Simulation summary

| Formula | Symmetry | System | Method | Remark | Result |
|---|---|---|---|---|---|
| La3KCs2TeSe5 | Cm, no. 8 | - | GGA-PBEsol | - | vt (polycrystal) 1.891 km s⁻¹; Debye temperature from elastic constants 191.4 K |
| AgF2H | P63/mmc | +3% shear strain between [1-100] and [0001] | HSE | - | calculated electronic band gap 3.60 eV |
| HgZnCuBSe4 | I-4, no. 82 | constrained to the CuZnHgBS4 lattice | HSE | - | calculated direct band gap 1.770 eV |
| Ga2InP2As | I-4m2, no. 119 | - | GGA-PBEsol | - | calculated electronic band gap 0.70 eV |
| TaRhNi | P63/mmc | - | PET-OMat-S (machine-learned potential) | - | G_VRH 67.70 GPa; Young's modulus E in the Hill approximation 185.7 GPa; elastic stiffness coefficient c11 356.8 GPa; elastic stiffness coefficient c12 249.9 GPa; elastic stiffness coefficient c13 130.4 GPa; elastic stiffness coefficient c33 432.3 GPa |
| ScNaTe2 (scandium sodium telluride) | P-3m1, no. 164 | - | vdW-DF2 | - | lowest ω_opt(Γ) (< 0 if imaginary) 81.42 cm⁻¹ |
| In2BP2Sb | P3m1, no. 156 | - | GGA-PBEsol | - | crystal density 5.083 g/cm³; mean nearest-neighbour (NN) spacing 2.387 Å; a-axis lattice constant 3.951 Å; unit-cell parameter c 10.25 Å; average B-site bond length (4 nearest neighbors) 2.315 Å |
| BaSrAg2As2 (barium strontium silver arsenide) | P-3m1, no. 164 | - | GGA-PBEsol | - | elastic stiffness coefficient c44 30.76 GPa; Voigt-Reuss-Hill Poisson ratio ν_VRH 0.240; isotropic aggregate VP 3.939 km s⁻¹; vt (polycrystal) 2.305 km s⁻¹; Debye temperature from elastic constants 258.9 K |
| Au2Na2Se3S | Amm2, no. 38 | - | HSE | - | formation enthalpy -0.51 eV atom⁻¹ |
| gallium monoxide | I4/mmm, no. 139 | - | MACE-MPA-0+D3(BJ) (machine-learned potential) | - | formation enthalpy -1.70 eV atom⁻¹ |
| intermetallic Co2RhAl3 | Cmmm, no. 65 | - | PET-OMat-S (machine-learned potential) | without LO-TO splitting | highest phonon wavenumber at q = 0 (without LO–TO splitting) 373 cm⁻¹ |
| TiN2O6F2 | P-3, no. 147 | - | HISS | - | calculated direct band gap 5.237 eV |
| Zr4Ta4CuAu3 | I4mm | - | GGA-PBEsol | - | bulk modulus K 161 GPa |
| intermetallic TiIrZnAl | F-43m, no. 216 | - | GGA-PBEsol | - | elastic stiffness coefficient c44 119.6 GPa; Voigt-Reuss-Hill Poisson ratio ν_VRH 0.373 |
| Ti2Ta4N3 (titanium tantalum nitride) | Cm, no. 8 | - | HSE | - | DOS near EF (about ±0.2 eV) 0.241 states/eV per atom |
| intermetallic SrMgPdSn2 | F222, no. 22 | - | mBEEF | - | DOS near EF (about ±0.4 eV) 0.416 states/eV per atom |